First-principles data

formula	space group	system	method	remark	result
Ba3Sr	C2/m	(100) surface, 12.2 Å film	r²SCAN	-	mean distance to the nearest neighbour 4.433 Å; distance between the film's outermost nuclei 9.694 Å; shortest distance between two atoms 4.365 Å
monoclinic Sn3Pt2S10	C2/m, No. 12	isolated sheet, 2 layers	r²SCAN+D3(BJ)	-	mean distance to the nearest neighbour 2.466 Å; height between the outermost atoms 8.876 Å; mean spacing of the layers 5.799 Å
cubic Tl2ReCl6	Fm-3m, No. 225	(111) surface plane, 22.5 Å film	HSE06	not the ground state	mean distance to the nearest neighbour 2.599 Å; distance between the film's outermost nuclei 20.06 Å; shortest distance between two atoms 2.342 Å
La5Se4S	I4/mmm	(100) surface, 6.3 Å film	r²SCAN	-	mean distance to the nearest neighbour 2.951 Å; distance between the film's outermost nuclei 4.397 Å; shortest distance between two atoms 2.826 Å
rhombohedral Nb2W5	R-3m, No. 166	(0001) surface plane, 12.9 Å film	r²SCAN	-	mean distance to the nearest neighbour 2.658 Å; distance between the film's outermost nuclei 11.51 Å; shortest distance between two atoms 2.513 Å
Ag8Cu	P-31m	(0001) surface, 20.8 Å film	r²SCAN	-	mean distance to the nearest neighbour 2.824 Å; distance between the film's outermost nuclei 18.59 Å; shortest distance between two atoms 2.812 Å
TaNi2P2	-	(11-20) slab, about 15 Å thick (on the ordered crystal's own axes), with Co for the outermost Ni	PBEsol	-	mean distance to the nearest neighbour 2.221 Å; height between the outermost atoms 13.01 Å; distance from a replaced site to the nearest atom of the rest of the film 2.109 Å
rhombohedral SrCaNF	R3m, No. 160	(11-20) surface plane, 9.0 Å film	HSE06	-	mean distance to the nearest neighbour 2.359 Å; distance between the film's outermost nuclei 7.489 Å; shortest distance between two atoms 2.280 Å
trigonal KLi2LuSb2	P-3m1, No. 164	(11-20) surface plane, 6.9 Å film	HSE06	-	mean distance to the nearest neighbour 2.882 Å; distance between the film's outermost nuclei 5.433 Å; shortest distance between two atoms 2.661 Å
Sc4AgZn5	P4/mmm	(110) surface, 6.9 Å film	r²SCAN	-	mean distance to the nearest neighbour 2.800 Å; distance between the film's outermost nuclei 4.848 Å; shortest distance between two atoms 2.678 Å
orthorhombic InSn5	Cmmm, No. 65	(010) surface plane, 14.4 Å film	r²SCAN	-	mean distance to the nearest neighbour 3.147 Å; distance between the film's outermost nuclei 11.68 Å; shortest distance between two atoms 3.081 Å
MgNi5	-	(010) slab, about 11 Å thick, with Pt for the outermost Ni	PBEsol	-	mean distance to the nearest neighbour 2.479 Å; height between the outermost atoms 9.632 Å; distance from a replaced site to the nearest atom of the rest of the film 2.604 Å
cubic titanium trialuminide	-	(111) surface plane, 9.1 Å film	r²SCAN	-	mean distance to the nearest neighbour 2.725 Å; distance between the film's outermost nuclei 7.198 Å; shortest distance between two atoms 2.675 Å
PdAgO2	C2/m	(100) surface, 11.5 Å film	r²SCAN	-	mean distance to the nearest neighbour 2.063 Å; distance between the film's outermost nuclei 10.08 Å; shortest distance between two atoms 1.984 Å
orthorhombic Zr3Sn	Cmcm, No. 63	(001) surface plane, 10.3 Å film	r²SCAN	-	mean distance to the nearest neighbour 3.017 Å; distance between the film's outermost nuclei 8.143 Å; shortest distance between two atoms 2.998 Å
tetragonal Zr4CoPd	P4/mcc, No. 124	(101) surface plane, 8.2 Å film	r²SCAN	-	mean distance to the nearest neighbour 2.612 Å; distance between the film's outermost nuclei 6.925 Å; shortest distance between two atoms 2.472 Å